DFT results

PET-MAD-S 1.6 (machine-learned potential) run on Y3InN2 in #194, Ti incorporated on the Y sublattice (3-fold site), substituted fraction x = 1/18 finished: substitution energy = 0.72 eV
AM05 run on Ba2Au3SnSb4 in #21, Sr incorporated on the Ba sublattice, substituted fraction x = 1/6 (remark: doubtful: it includes the strain energy of another functional's geometry) finished: substitution energy = 0.75 eV
LDA run on Sr2PtPd3 in #166, Zn incorporated on the Pt sublattice, substituted fraction x = 1/4 (remark: doubtful: it includes the strain energy of another functional's geometry) finished: substitution energy = 0.48 eV
PBEsol run on Y2Pd4ZnSi3 in #115, Ag incorporated on the Zn sublattice, substituted fraction x = 1/4 finished: substitution energy = 1.04 eV
LDA run on Mg2CdZn2O5 in #44, Hg incorporated on the Zn sublattice (site 1 of 2), substituted fraction x = 1/10 (remark: doubtful: it includes the strain energy of another functional's geometry) finished: substitution energy = 2.36 eV
HSE06 run on NbB2 in P-3m1, W substituting for Nb, 1 in 18 finished: substitution energy = 2.24 eV
MACE-MPA-0+D3(BJ) (machine-learned potential) run on cubic antiperovskite Ca3GeO, Sb incorporated on the Ge sublattice, substituted fraction x = 1/8 finished: substitution energy = -0.90 eV
PBEsol run on MnAgIn2Se4 in #121, P incorporated on the Se sublattice, substituted fraction x = 1/16 finished: substitution energy = 0.28 eV
LDA run on CuHfNS in #166, O incorporated on the S sublattice, substituted fraction x = 1/8 (remark: doubtful: it includes the strain energy of another functional's geometry) finished: substitution energy = -1.18 eV
r2SCAN+rVV10 run on CrSnO2 in R-3m, F substituting for O, 1 in 14 (remark: doubtful: it includes the strain energy of another functional's geometry) finished: substitution energy = 0.12 eV
HSE06 run on Y2AuP2O in C2/m, F substituting for O, 1 in 6 finished: substitution energy = 0.17 eV
PBEsol run on Ba6Ni5O15 in #155, As incorporated on the Ni sublattice (site 2 of 3), substituted fraction x = 1/5 finished: substitution energy = -1.99 eV